Relaxed structures from a DFT study of Ca on Zr's site in HfZrO4 (P21)

They can include metastable forms and reference structures, such as a clean host or a free molecule. Learned potentials proposed many of the starting structures, and made any amorphous part.

A periodic cell (CaHf16O64Zr15, charge -1, net moment 1 μB), relaxed in HSE06:
96
Lattice="-0.0046 0 10.5321 10.0993 0 5.2652 -0.0023 10.1551 5.266" pbc="T T T"
O 2.19 0.505 1.886
Ca 1.119 2.495 2.455
O 2.952 3.344 3.417
O 5.224 1.299 3.865
O 0.196 6.379 3.85
O 0.095 1.211 3.962
O 0.091 3.885 4.124
O 7.887 0.732 4.536
O 2.878 5.788 4.542
O 2.863 0.75 4.553
Hf 3.954 2.527 5.163
Hf 1.154 0.036 5.419
Hf 1.158 5.1 5.422
O 2.202 3.275 5.858
O 2.144 8.248 5.924
O 7.195 3.223 5.963
O 9.826 1.198 6.432
O 4.867 1.25 6.494
O 4.862 6.335 6.471
O 4.879 3.8 6.706
O 2.166 0.731 7.176
O 7.206 0.694 7.203
O 2.163 5.768 7.192
O 7.227 5.792 7.198
Zr 1.167 2.545 7.743
Zr 1.183 7.615 7.73
Zr 6.236 7.616 7.732
Zr 6.244 2.521 7.761
Zr 3.85 0.002 8.07
Zr 8.933 0.014 8.074
Zr 3.86 5.088 8.075
Zr 8.949 5.073 8.055
Zr 3.85 10.149 8.072
O 2.896 3.243 8.542
O 7.911 3.263 8.605
O 2.896 8.298 8.595
O 7.923 8.34 8.601
O 0.175 1.291 9.12
O 5.204 1.268 9.113
O 0.168 6.347 9.113
O 5.234 6.352 9.116
O 0.214 3.813 9.291
O 0.203 8.865 9.316
O 5.242 8.891 9.328
O 5.223 3.817 9.358
O 2.832 0.741 9.809
O 7.837 0.76 9.814
O 2.854 5.832 9.81
O 7.895 5.839 9.824
Hf 3.847 2.541 10.362
Hf 8.924 2.54 10.364
Hf 3.862 7.621 10.354
Hf 8.93 7.621 10.353
Hf 6.202 0.008 10.706
Hf 1.171 5.064 10.717
Hf 6.242 5.084 10.703
Hf 6.239 10.148 10.705
O 2.246 3.364 11.173
O 2.191 8.375 11.231
O 7.244 8.353 11.235
O 7.234 3.296 11.255
O 4.843 1.284 11.744
O 9.893 6.342 11.738
O 4.877 6.366 11.731
O 9.887 1.295 11.782
O 9.907 8.856 11.947
O 4.853 3.816 12.009
O 9.946 3.816 11.961
O 4.869 8.888 11.951
O 7.2 0.725 12.458
O 2.192 5.84 12.453
O 7.219 5.81 12.469
Zr 6.236 2.554 13.017
Zr 1.171 7.653 12.981
Zr 6.251 7.651 12.998
Zr 8.905 0.027 13.335
Zr 8.925 5.081 13.331
Zr 3.913 5.188 13.314
O 7.935 3.266 13.877
O 2.885 8.328 13.869
O 7.928 8.341 13.883
O 5.249 6.387 14.388
O 5.262 3.833 14.604
O 0.172 8.905 14.571
O 5.227 8.9 14.593
O 7.914 5.808 15.103
Hf 8.938 2.557 15.647
Hf 3.872 7.615 15.638
Hf 8.927 7.62 15.63
Hf 6.246 5.065 15.986
Hf 1.154 10.142 15.988
O 7.231 8.35 16.503
O 9.931 6.4 17.02
O 9.782 3.894 17.089
O 4.85 8.873 17.209
O 9.906 8.922 17.193

A periodic cell (CaHf16O64Zr15, charge -1, net moment 1 μB), relaxed in DD-RSH-CAM:
96
Lattice="-0.0046 0 10.5321 10.0993 0 5.2652 -0.0023 10.1551 5.266" pbc="T T T"
O 2.228 0.542 1.857
Ca 1.17 2.486 2.561
O 2.995 3.369 3.385
O 5.214 1.274 3.826
O 0.163 6.358 3.816
O 0.074 1.189 3.965
O 0.058 3.871 4.177
O 2.82 0.778 4.526
O 7.876 0.761 4.536
O 2.837 5.849 4.548
Hf 3.877 2.551 5.06
Hf 1.144 0.018 5.429
Hf 1.171 5.063 5.436
O 2.205 3.289 5.991
O 7.239 3.272 5.978
O 2.166 8.284 5.952
O 9.865 1.206 6.438
O 4.873 1.259 6.444
O 4.875 6.342 6.46
O 4.874 3.807 6.683
O 2.179 0.737 7.171
O 7.226 0.728 7.176
O 2.179 5.799 7.192
O 7.24 5.808 7.191
Zr 1.189 2.537 7.746
Zr 6.252 2.529 7.697
Zr 1.19 7.614 7.724
Zr 6.235 7.597 7.756
Zr 8.925 0.009 8.064
Zr 8.931 5.038 8.062
Zr 3.851 5.073 8.057
Zr 3.846 10.134 8.068
O 2.881 3.268 8.645
O 7.907 3.255 8.606
O 2.865 8.329 8.616
O 7.896 8.373 8.622
O 0.174 1.282 9.125
O 5.21 1.268 9.075
O 0.149 6.342 9.101
O 5.194 6.335 9.095
O 0.237 3.802 9.344
O 5.271 3.811 9.306
O 0.177 8.856 9.331
O 5.217 8.87 9.357
O 2.838 0.778 9.794
O 7.829 0.754 9.808
O 2.82 5.847 9.794
O 7.866 5.859 9.807
Hf 4.009 2.488 10.297
Hf 8.906 2.512 10.382
Hf 3.848 7.598 10.366
Hf 8.913 7.606 10.357
Hf 6.232 5.083 10.701
Hf 1.092 5.176 10.684
Hf 6.229 10.144 10.696
O 2.279 3.375 11.154
O 2.191 8.37 11.249
O 7.246 3.313 11.27
O 7.252 8.365 11.257
O 4.902 1.258 11.714
O 9.913 6.333 11.717
O 4.889 6.353 11.713
O 9.908 1.291 11.783
O 4.855 3.797 11.927
O 9.947 3.808 12.011
O 4.873 8.879 11.972
O 9.92 8.854 11.968
O 7.241 0.747 12.448
O 2.179 5.805 12.419
O 7.237 5.818 12.454
Zr 6.244 2.541 13.017
Zr 1.165 7.639 13.002
Zr 6.225 7.62 13
Zr 8.907 5.062 13.32
Zr 3.842 10.148 13.309
Zr 8.91 0.024 13.353
Zr 3.858 5.074 13.359
O 7.944 3.271 13.885
O 2.852 8.364 13.877
O 7.888 8.366 13.892
O 5.22 6.363 14.378
O 5.314 3.82 14.592
O 0.157 8.889 14.596
O 5.205 8.894 14.607
O 7.901 5.83 15.086
Hf 3.862 7.602 15.631
Hf 8.897 7.632 15.617
Hf 8.954 2.544 15.664
Hf 6.239 5.073 15.977
Hf 1.175 10.137 15.991
Hf 6.23 10.116 15.979
O 7.238 8.355 16.527
O 9.916 6.429 16.994
O 9.846 3.905 17.115
O 4.871 8.862 17.242
O 9.918 8.924 17.225

A periodic cell (CaHf16O64Zr15, charge -1, net moment 1 μB), relaxed in DD-RSH-CAM:
96
Lattice="-0.0046 0 10.5321 10.0993 0 5.2652 -0.0023 10.1551 5.266" pbc="T T T"
O 2.218 0.529 1.863
Ca 1.114 2.473 2.451
O 2.931 3.361 3.415
O 5.203 1.296 3.845
O 0.18 6.369 3.829
O 0.073 1.195 3.948
O 0.079 3.877 4.14
O 2.842 0.772 4.537
O 7.868 0.756 4.521
O 2.864 5.798 4.519
Hf 3.941 2.511 5.173
Hf 1.156 0.026 5.417
Hf 1.165 5.084 5.424
O 2.216 3.294 5.877
O 2.161 8.264 5.941
O 7.212 3.24 5.98
O 9.838 1.182 6.412
O 4.885 1.24 6.474
O 4.88 6.325 6.45
O 4.894 3.786 6.73
O 7.227 0.716 7.188
O 2.189 0.755 7.159
O 2.184 5.792 7.177
O 7.249 5.813 7.183
Zr 1.172 2.533 7.745
Zr 1.186 7.601 7.735
Zr 6.241 7.602 7.735
Zr 6.251 2.505 7.764
Zr 3.856 5.073 8.071
Zr 8.947 5.058 8.052
Zr 3.846 10.139 8.07
O 2.875 3.267 8.56
O 7.89 3.286 8.621
O 2.872 8.324 8.611
O 7.9 8.364 8.618
O 0.157 1.284 9.098
O 5.185 1.262 9.091
O 0.148 6.338 9.091
O 5.215 6.345 9.093
O 0.198 3.804 9.309
O 0.185 8.854 9.337
O 5.207 3.811 9.379
O 5.224 8.883 9.35
O 2.813 0.761 9.789
O 7.814 0.782 9.798
O 2.836 5.85 9.791
O 7.878 5.858 9.809
Hf 3.842 2.529 10.363
Hf 8.918 2.525 10.366
Hf 3.852 7.609 10.354
Hf 8.927 7.607 10.355
Hf 1.177 5.05 10.714
Hf 6.25 5.071 10.7
Hf 6.246 10.135 10.703
O 2.269 3.382 11.193
O 2.208 8.398 11.248
O 7.254 3.314 11.273
O 7.264 8.372 11.251
O 4.864 1.28 11.724
O 9.911 6.333 11.72
O 4.895 6.359 11.712
O 9.904 1.288 11.765
O 4.875 3.814 12.032
O 9.961 3.811 11.983
O 9.925 8.846 11.971
O 4.888 8.88 11.975
O 7.222 0.749 12.444
O 2.218 5.866 12.435
O 7.24 5.834 12.453
Zr 6.239 2.542 13.023
Zr 1.175 7.64 12.983
Zr 6.26 7.643 13
Zr 8.902 0.015 13.335
Zr 8.919 5.068 13.328
Zr 3.92 5.188 13.3
Zr 3.843 10.143 13.333
Zr 8.925 10.154 13.338
O 7.912 3.291 13.895
O 2.863 8.35 13.884
O 7.907 8.364 13.901
O 5.234 6.385 14.362
O 5.237 3.826 14.629
O 0.154 8.896 14.591
O 5.207 8.893 14.616
O 7.895 5.827 15.089
Hf 8.934 2.545 15.648
Hf 3.865 7.599 15.64
Hf 8.922 7.606 15.633
Hf 6.25 5.048 15.985
Hf 1.163 10.127 15.987
Hf 6.205 10.151 15.972
O 7.249 8.37 16.521
O 9.952 6.395 16.999
O 9.794 3.888 17.103
O 4.866 8.864 17.232
O 9.924 8.916 17.218

A periodic cell (CaHf16O64Zr15), relaxed in HSE06 with forces of up to 0.38 eV/Å left:
96
Lattice="-0.0046 0 10.5321 10.0993 0 5.2652 -0.0023 10.1551 5.266" pbc="T T T"
O 2.158 0.452 1.893
Ca 1.008 2.397 2.562
O 0.196 6.37 3.841
O 5.226 1.282 3.893
O 0.036 1.142 4.018
O 0.095 3.868 4.176
O 7.877 0.755 4.54
O 2.785 0.881 4.493
Hf 3.945 2.456 5.232
Hf 1.134 0.031 5.438
Hf 1.181 5.093 5.43
O 7.187 3.235 5.944
O 2.236 3.299 5.882
O 2.159 8.24 5.924
O 9.815 1.184 6.421
O 4.877 1.236 6.499
O 4.857 6.315 6.455
O 4.874 3.774 6.732
O 7.197 0.683 7.197
O 2.205 0.775 7.156
O 2.179 5.776 7.188
O 7.206 5.764 7.175
Zr 1.19 7.617 7.726
Zr 6.236 7.592 7.744
Zr 1.185 2.548 7.764
Zr 6.285 2.522 7.75
Zr 3.859 5.083 8.092
Zr 8.945 5.062 8.069
Zr 3.843 10.144 8.072
O 7.966 3.232 8.589
O 2.889 8.309 8.624
O 7.914 8.347 8.618
O 2.869 3.283 8.723
O 0.168 1.294 9.128
O 5.205 1.266 9.127
O 0.166 6.332 9.14
O 5.217 6.339 9.125
O 5.299 3.799 9.328
O 0.198 8.84 9.337
O 0.241 3.798 9.358
O 5.22 8.881 9.359
O 2.823 0.793 9.828
O 7.796 0.763 9.822
O 2.83 5.833 9.828
O 7.905 5.851 9.8
Hf 3.999 2.511 10.324
Hf 8.926 2.52 10.397
Hf 3.842 7.621 10.363
Hf 8.94 7.609 10.356
Hf 6.271 5.086 10.701
Hf 1.097 5.16 10.722
Hf 6.251 10.129 10.7
O 2.215 8.444 11.242
O 7.264 8.362 11.241
O 7.306 3.315 11.265
O 2.458 3.413 11.507
O 9.907 6.333 11.732
O 4.888 6.379 11.721
O 4.857 1.275 11.751
O 9.903 1.295 11.801
O 5.016 3.866 11.916
O 9.909 8.842 11.95
O 9.973 3.811 12.011
O 4.876 8.886 11.965
O 7.241 5.832 12.446
O 2.185 5.934 12.382
O 7.204 0.741 12.457
O 2.873 3.412 12.928
Zr 6.232 2.543 13.016
Zr 6.248 7.649 13.001
Zr 1.166 7.669 12.994
Zr 3.915 5.216 13.22
Zr 8.912 5.077 13.335
Zr 8.9 10.131 13.346
Zr 8.901 0.025 13.354
Zr 3.842 10.134 13.355
O 7.891 3.302 13.917
O 2.877 8.348 13.888
O 7.921 8.335 13.904
O 5.27 6.361 14.386
O 5.004 3.81 14.594
O 0.165 8.902 14.591
O 5.216 8.887 14.622
O 2.85 5.784 15.012
O 7.888 5.819 15.109
Hf 3.863 7.577 15.633
Hf 8.904 7.624 15.629
Hf 8.943 2.551 15.656
Hf 6.209 5.046 15.971
Hf 1.162 10.13 15.995
Hf 6.212 10.126 15.996
O 7.243 8.363 16.525
O 9.906 6.415 17.009
O 9.839 3.895 17.093
O 4.852 8.855 17.229
O 9.908 8.928 17.2

A periodic cell (CaHf16O64Zr15, charge -1, atomic moments summing to 0.8 μB), relaxed in HSE06 with forces of up to 0.18 eV/Å left:
96
Lattice="-0.0046 0 10.5321 10.0993 0 5.2652 -0.0023 10.1551 5.266" pbc="T T T"
O 2.199 0.514 1.87
Ca 1.17 2.497 2.538
O 3.009 3.341 3.365
O 0.177 6.361 3.837
O 5.222 1.278 3.851
O 0.088 1.201 3.979
O 0.073 3.874 4.173
O 2.822 0.768 4.543
O 7.872 0.756 4.547
O 2.841 5.84 4.56
Hf 3.878 2.561 5.059
Hf 1.141 0.028 5.432
Hf 1.171 5.069 5.436
O 2.166 8.278 5.931
O 2.212 3.288 5.995
O 7.235 3.269 5.964
O 9.85 1.212 6.435
O 4.852 1.266 6.448
O 4.858 6.342 6.465
O 4.86 3.808 6.68
O 2.154 0.72 7.183
O 7.203 0.707 7.183
O 2.158 5.785 7.196
O 7.22 5.788 7.197
Zr 1.166 2.545 7.741
Zr 6.25 2.534 7.697
Zr 1.19 7.626 7.717
Zr 6.233 7.605 7.75
Zr 3.846 0 8.05
Zr 8.928 0.018 8.064
Zr 8.937 5.047 8.064
Zr 3.853 5.093 8.065
Zr 3.848 10.142 8.075
O 7.929 3.237 8.599
O 2.893 8.309 8.609
O 7.921 8.348 8.615
O 2.871 3.261 8.689
O 0.179 1.288 9.144
O 5.222 1.27 9.095
O 5.207 6.34 9.117
O 0.154 6.353 9.115
O 0.232 3.816 9.33
O 5.275 3.813 9.313
O 0.194 8.865 9.327
O 5.236 8.877 9.352
O 7.832 0.75 9.82
O 2.847 0.76 9.814
O 2.817 5.859 9.801
O 7.872 5.853 9.82
Hf 4.018 2.492 10.319
Hf 8.912 2.524 10.374
Hf 3.855 7.611 10.363
Hf 8.922 7.613 10.355
Hf 6.232 5.086 10.706
Hf 1.094 5.175 10.683
Hf 6.223 10.154 10.702
O 2.295 3.386 11.087
O 2.193 8.372 11.237
O 7.252 8.362 11.242
O 7.251 3.305 11.255
O 4.885 1.257 11.724
O 9.901 6.336 11.718
O 4.869 6.351 11.715
O 9.889 1.296 11.788
O 4.874 3.8 11.922
O 9.911 8.859 11.945
O 9.933 3.811 11.988
O 4.866 8.883 11.951
O 2.158 5.791 12.421
O 7.215 0.718 12.454
O 7.213 5.802 12.457
Zr 6.247 2.546 13.021
Zr 1.165 7.645 12.995
Zr 6.223 7.628 12.998
Zr 8.906 5.076 13.323
Zr 8.908 0.027 13.358
Zr 3.857 5.076 13.354
O 7.962 3.254 13.881
O 2.877 8.339 13.868
O 7.913 8.347 13.886
O 5.228 6.362 14.392
O 5.32 3.823 14.6
O 0.174 8.894 14.591
O 5.222 8.894 14.604
O 7.896 5.83 15.099
Hf 3.867 7.604 15.624
Hf 8.908 7.638 15.613
Hf 8.954 2.557 15.661
Hf 6.233 5.079 15.981
Hf 1.17 10.144 15.991
Hf 6.225 10.123 15.98
O 7.241 8.352 16.513
O 9.903 6.426 16.997
O 9.841 3.904 17.094
O 4.861 8.864 17.22
O 9.907 8.924 17.201

A periodic cell (CaHf16O64Zr15, charge -2), relaxed in HSE06 with forces of up to 0.16 eV/Å left:
96
Lattice="-0.0046 0 10.5321 10.0993 0 5.2652 -0.0023 10.1551 5.266" pbc="T T T"
O 2.194 0.499 1.875
Ca 1.206 2.509 2.499
O 3.026 3.339 3.416
O 0.178 6.369 3.838
O 5.225 1.28 3.865
O 0.091 1.206 3.966
O 0.075 3.881 4.155
O 2.831 0.766 4.549
O 7.869 0.75 4.543
O 2.844 5.835 4.564
Hf 3.884 2.56 5.075
Hf 1.141 0.029 5.428
Hf 6.22 0.003 5.444
Hf 1.166 5.069 5.432
O 2.164 8.272 5.93
O 2.191 3.28 5.968
O 7.232 3.258 5.974
O 9.842 1.199 6.43
O 4.855 1.264 6.471
O 4.865 6.347 6.456
O 4.876 3.817 6.676
O 2.153 0.718 7.176
O 7.202 0.707 7.189
O 2.161 5.778 7.192
O 7.225 5.797 7.189
Zr 1.184 2.548 7.744
Zr 6.229 2.529 7.729
Zr 1.188 7.613 7.723
Zr 6.235 7.613 7.731
Zr 3.851 0.014 8.066
Zr 8.93 0.018 8.072
Zr 3.858 5.08 8.067
Zr 8.943 5.053 8.055
Zr 3.85 10.151 8.073
O 2.913 3.247 8.57
O 7.905 3.252 8.612
O 2.893 8.306 8.605
O 7.92 8.345 8.61
O 0.167 1.28 9.131
O 5.209 1.268 9.115
O 0.157 6.347 9.106
O 5.22 6.348 9.103
O 0.219 3.811 9.311
O 5.236 3.819 9.343
O 0.193 8.863 9.331
O 5.233 8.884 9.347
O 2.821 0.77 9.81
O 7.83 0.754 9.818
O 2.834 5.851 9.802
O 7.878 5.854 9.817
Hf 8.923 2.528 10.361
Hf 3.862 2.552 10.365
Hf 3.861 7.607 10.358
Hf 8.92 7.609 10.353
Hf 6.201 0 10.707
Hf 1.172 5.062 10.723
Hf 6.233 5.076 10.706
O 2.287 3.405 11.168
O 2.2 8.386 11.229
O 7.252 8.367 11.237
O 7.269 3.304 11.259
O 4.852 1.283 11.732
O 9.905 6.334 11.714
O 4.886 6.36 11.699
O 9.886 1.289 11.776
O 4.92 3.822 11.955
O 9.937 3.809 11.976
O 4.869 8.888 11.955
O 9.911 8.853 11.951
O 7.203 0.718 12.448
O 2.18 5.849 12.444
O 7.229 5.809 12.454
Zr 6.241 2.551 13.017
Zr 1.171 7.643 12.982
Zr 6.23 7.62 12.994
Zr 3.851 5.056 13.339
Zr 8.924 5.069 13.329
Zr 8.903 0.024 13.352
O 7.955 3.253 13.887
O 7.918 8.339 13.883
O 2.87 8.356 13.877
O 5.216 6.358 14.378
O 5.328 3.82 14.609
O 0.163 8.896 14.594
O 5.223 8.893 14.602
O 7.895 5.826 15.094
Hf 3.862 7.603 15.615
Hf 8.92 7.615 15.617
Hf 8.954 2.551 15.659
Hf 6.237 5.07 15.979
Hf 1.156 10.143 15.995
O 7.243 8.359 16.501
O 9.923 6.399 16.997
O 9.815 3.888 17.101
O 4.862 8.878 17.212
O 9.909 8.918 17.2

A periodic cell (CaHf16O64Zr15, charge -1, atomic moments summing to 0.8 μB), relaxed in HSE06:
96
Lattice="-0.0046 0 10.5321 10.0993 0 5.2652 -0.0023 10.1551 5.266" pbc="T T T"
O 2.189 0.503 1.876
Ca 1.127 2.49 2.457
O 2.954 3.345 3.436
O 0.187 6.374 3.848
O 5.216 1.296 3.864
O 0.086 1.206 3.968
O 0.087 3.882 4.14
O 7.869 0.749 4.534
O 2.86 5.805 4.538
O 2.845 0.765 4.551
Hf 3.958 2.521 5.159
Hf 1.151 0.032 5.422
Hf 1.156 5.097 5.423
O 2.222 3.293 5.856
O 2.162 8.261 5.927
O 7.213 3.24 5.968
O 9.828 1.194 6.418
O 4.871 1.246 6.48
O 4.864 6.332 6.456
O 4.886 3.795 6.706
O 2.163 0.733 7.166
O 7.205 0.695 7.194
O 2.16 5.769 7.181
O 7.226 5.793 7.189
Zr 1.168 2.538 7.744
Zr 1.187 7.61 7.728
Zr 6.239 7.611 7.731
Zr 6.247 2.515 7.759
Zr 8.931 0.009 8.075
Zr 3.858 5.083 8.075
Zr 8.946 5.066 8.055
Zr 3.847 10.144 8.075
O 2.898 3.244 8.547
O 7.913 3.263 8.614
O 2.897 8.301 8.604
O 7.924 8.342 8.611
O 0.164 1.288 9.119
O 5.194 1.265 9.111
O 0.158 6.345 9.111
O 5.225 6.349 9.114
O 0.213 3.809 9.304
O 0.201 8.862 9.33
O 5.24 8.888 9.344
O 5.221 3.815 9.373
O 2.813 0.757 9.805
O 7.82 0.775 9.811
O 2.836 5.848 9.804
O 7.877 5.853 9.822
Hf 3.848 2.536 10.358
Hf 8.923 2.534 10.363
Hf 3.861 7.615 10.351
Hf 8.93 7.615 10.35
Hf 6.201 0.004 10.708
Hf 1.17 5.06 10.717
Hf 6.242 5.08 10.706
Hf 6.239 10.142 10.708
O 2.266 3.382 11.172
O 2.208 8.39 11.234
O 7.261 8.367 11.238
O 7.252 3.311 11.259
O 4.846 1.282 11.729
O 9.895 6.339 11.723
O 4.878 6.361 11.717
O 9.887 1.292 11.771
O 9.914 8.852 11.948
O 4.864 3.814 12.011
O 9.956 3.814 11.963
O 4.878 8.884 11.953
O 7.198 0.726 12.449
O 2.189 5.84 12.443
O 7.217 5.812 12.46
Zr 6.24 2.549 13.016
Zr 1.174 7.648 12.978
Zr 6.253 7.646 12.997
Zr 8.902 0.021 13.339
Zr 8.922 5.076 13.331
Zr 3.909 5.183 13.315
Zr 3.844 10.152 13.336
O 7.938 3.268 13.888
O 2.887 8.329 13.877
O 7.93 8.343 13.892
O 5.241 6.384 14.386
O 5.263 3.83 14.619
O 0.168 8.901 14.585
O 5.224 8.898 14.608
O 7.897 5.824 15.1
Hf 8.94 2.553 15.647
Hf 3.873 7.61 15.635
Hf 8.927 7.615 15.627
Hf 6.246 5.059 15.989
Hf 1.153 10.136 15.991
O 7.248 8.366 16.506
O 9.934 6.398 17.004
O 9.792 3.891 17.087
O 4.857 8.87 17.209
O 9.914 8.919 17.195

A periodic cell (CaHf16O64Zr15), relaxed in DD-RSH-CAM with forces of up to 0.18 eV/Å left:
96
Lattice="-0.0046 0 10.5321 10.0993 0 5.2652 -0.0023 10.1551 5.266" pbc="T T T"
O 2.184 0.48 1.878
Ca 1.014 2.393 2.562
O 0.175 6.373 3.822
O 5.211 1.284 3.876
O 0.026 1.141 4.005
O 0.08 3.869 4.187
O 7.867 0.766 4.536
O 2.776 0.885 4.49
Hf 3.947 2.443 5.244
Hf 1.133 0.028 5.438
Hf 1.183 5.086 5.432
O 2.247 3.311 5.878
O 2.18 8.258 5.938
O 7.204 3.241 5.955
O 9.831 1.182 6.413
O 4.87 6.3 6.438
O 4.891 1.221 6.487
O 4.888 3.759 6.748
O 7.216 0.69 7.189
O 2.211 0.791 7.151
O 2.193 5.782 7.178
O 7.221 5.772 7.167
Zr 1.192 7.603 7.728
Zr 1.184 2.542 7.768
Zr 6.289 2.508 7.755
Zr 6.244 7.58 7.75
Zr 3.858 5.071 8.092
Zr 8.937 5.053 8.07
Zr 3.843 10.132 8.077
O 7.949 3.247 8.602
O 2.872 8.322 8.633
O 7.903 8.358 8.628
O 2.86 3.291 8.72
O 0.155 1.298 9.115
O 5.188 1.261 9.105
O 0.154 6.32 9.123
O 5.204 6.333 9.108
O 5.285 3.79 9.348
O 0.225 3.793 9.369
O 0.181 8.829 9.355
O 5.206 8.876 9.383
O 2.811 0.803 9.819
O 7.776 0.781 9.813
O 2.813 5.849 9.813
O 7.891 5.869 9.794
Hf 3.993 2.493 10.317
Hf 8.919 2.514 10.396
Hf 3.831 7.616 10.363
Hf 8.936 7.604 10.358
Hf 6.275 5.081 10.703
Hf 1.093 5.16 10.713
Hf 6.259 10.117 10.7
O 2.227 8.459 11.249
O 7.326 3.336 11.272
O 7.276 8.373 11.252
O 2.47 3.423 11.492
O 4.876 1.273 11.734
O 9.92 6.331 11.715
O 4.887 6.375 11.709
O 9.916 1.302 11.787
O 5.042 3.872 11.942
O 9.988 3.815 12.025
O 9.927 8.837 11.969
O 4.891 8.881 11.99
O 7.222 0.753 12.45
O 7.248 5.845 12.439
O 2.188 5.942 12.368
O 2.862 3.416 12.9
Zr 6.238 2.534 13.017
Zr 6.246 7.636 13.004
Zr 1.167 7.66 12.994
Zr 3.912 5.21 13.21
Zr 8.906 5.066 13.329
Zr 8.9 10.12 13.342
Zr 8.901 0.02 13.357
Zr 3.835 10.122 13.35
O 7.883 3.311 13.924
O 7.906 8.346 13.911
O 2.86 8.354 13.898
O 5.249 6.361 14.37
O 4.995 3.806 14.616
O 0.155 8.904 14.611
O 5.2 8.885 14.646
O 2.835 5.791 15.003
O 7.877 5.824 15.102
Hf 3.861 7.566 15.634
Hf 8.895 7.616 15.629
Hf 8.942 2.546 15.66
Hf 6.215 5.034 15.969
Hf 1.171 10.125 16.002
Hf 6.218 10.116 15.998
O 7.253 8.369 16.531
O 9.918 6.421 16.989
O 9.85 3.896 17.105
O 9.924 8.938 17.22
O 4.871 8.847 17.257

A periodic cell (CaHf16O64Zr15, charge -1, atomic moments summing to 0.8 μB), relaxed in DD-RSH-CAM with forces of up to 0.12 eV/Å left:
96
Lattice="-0.0046 0 10.5321 10.0993 0 5.2652 -0.0023 10.1551 5.266" pbc="T T T"
O 2.21 0.521 1.862
Ca 1.174 2.486 2.559
O 3.011 3.362 3.39
O 5.208 1.28 3.829
O 0.158 6.362 3.814
O 0.064 1.189 3.973
O 0.053 3.876 4.193
O 2.807 0.792 4.534
O 7.866 0.765 4.545
O 2.827 5.857 4.552
Hf 3.879 2.555 5.058
Hf 1.14 0.023 5.432
Hf 1.171 5.064 5.44
O 2.182 8.29 5.946
O 2.212 3.296 5.983
O 7.25 3.274 5.973
O 9.864 1.204 6.424
O 4.875 1.261 6.43
O 4.878 6.341 6.445
O 4.879 3.808 6.679
O 2.17 0.727 7.169
O 7.217 0.713 7.175
O 2.17 5.787 7.187
O 7.231 5.792 7.19
Zr 1.187 2.537 7.742
Zr 6.252 2.526 7.691
Zr 1.193 7.611 7.72
Zr 6.239 7.594 7.753
Zr 8.922 0.003 8.067
Zr 8.929 5.034 8.065
Zr 3.851 5.071 8.059
Zr 3.843 10.132 8.075
O 7.918 3.24 8.607
O 2.888 3.258 8.648
O 2.875 8.32 8.62
O 7.908 8.36 8.624
O 0.167 1.289 9.128
O 5.202 1.274 9.075
O 0.146 6.342 9.103
O 5.191 6.337 9.096
O 5.269 3.814 9.319
O 0.176 8.856 9.346
O 0.233 3.807 9.353
O 5.216 8.873 9.371
O 2.826 0.787 9.804
O 7.812 0.758 9.815
O 2.81 5.862 9.796
O 7.856 5.868 9.815
Hf 4.014 2.488 10.293
Hf 8.904 2.513 10.378
Hf 3.847 7.601 10.363
Hf 8.915 7.607 10.353
Hf 6.232 5.085 10.703
Hf 1.09 5.18 10.681
Hf 6.229 10.145 10.7
O 2.295 3.387 11.133
O 2.203 8.381 11.243
O 7.261 8.37 11.249
O 7.255 3.321 11.262
O 4.896 1.256 11.701
O 9.915 6.333 11.702
O 4.888 6.356 11.698
O 9.906 1.298 11.772
O 4.862 3.798 11.924
O 9.949 3.812 12.011
O 4.879 8.883 11.973
O 9.925 8.851 11.965
O 7.229 0.732 12.448
O 2.171 5.79 12.413
O 7.225 5.805 12.452
Zr 6.243 2.539 13.015
Zr 1.169 7.638 12.997
Zr 6.226 7.62 12.995
Zr 8.905 5.059 13.323
Zr 3.84 10.147 13.314
Zr 8.909 0.024 13.359
Zr 3.86 5.078 13.36
O 7.95 3.259 13.889
O 2.863 8.352 13.878
O 7.9 8.351 13.893
O 5.213 6.371 14.377
O 5.319 3.827 14.605
O 0.159 8.892 14.61
O 5.206 8.899 14.623
O 7.891 5.836 15.094
Hf 3.864 7.601 15.629
Hf 8.899 7.632 15.614
Hf 8.958 2.546 15.663
Hf 6.24 5.071 15.979
Hf 1.174 10.138 15.995
Hf 6.228 10.115 15.986
O 7.248 8.358 16.519
O 9.92 6.434 16.978
O 9.852 3.907 17.109
O 4.877 8.86 17.245
O 9.926 8.932 17.224
